Ca₃Pt₈In (Cm), sodium dopant on a calcium site (NaCa) (next to 4 Ca and 12 Pt), 1 in 9 by vdW-DF3-opt2 (remark: doubtful: it includes the strain energy of another functional's geometry) -> substitution energy 1.60 eV
Sr₃Ga₃Ge₂NbO₁₄ (P321), cobalt dopant on a gallium site (CoGa), 1 in 6 by DFT (r2SCAN) (remark: doubtful: two programs disagree under PBEsol) -> substitution energy 2.61 eV
alpha-BiFeO₃, boron dopant on an iron site (BFe), 1 in 8 by DFT (r2SCAN) -> substitution energy -1.30 eV
Hf10VSnSb4 (C2), Bi substituting for Sb, 1 in 8 by BEEF-vdW -> substitution energy 1.04 eV
PdNiGe (P4/nmm), silicon dopant on a germanium site (SiGe), 1 in 8 by DFT (r2SCAN) -> substitution energy -0.63 eV
CoPtPdCu (P4mm), nickel dopant on a cobalt site (NiCo), 1 in 8 by DFT (r2SCAN) -> substitution energy -0.03 eV
SrZnOTe (P2₁), cadmium dopant on a zinc site (CdZn), 1 in 8 by DFT (r2SCAN) -> substitution energy 0.39 eV
IrAl₂ (P31m), tin dopant on an aluminum site (SnAl) (13-fold site), 1 in 36 by hybrid DFT (HSE06) (remark: doubtful: it includes the strain energy of another functional's geometry) -> substitution energy 1.44 eV
ordered ScSe₀.₅S₀.₅ (P6₃/mmc), bromine dopant on a selenium site (BrSe), 1 in 8 by rev-vdW-DF2 (remark: doubtful: it includes the strain energy of another functional's geometry) -> substitution energy 1.01 eV
black ZnP₂, bromine dopant on a zinc site (BrZn) (site 1 of 2), 1 in 16 by hybrid DFT (HSE06) -> substitution energy 3.51 eV
Ti₃IrO (I4/mcm), iron dopant on an iridium site (FeIr), 1 in 8 by r²SCAN+rVV10 -> substitution energy 2.24 eV
V₂CdCl₆ (C2/m), chromium dopant on a vanadium site (Cr_V), 1 in 6 by hybrid DFT (HSE06) (remark: not the ground state; doubtful: it includes the strain energy of another functional's geometry) -> substitution energy 1.39 eV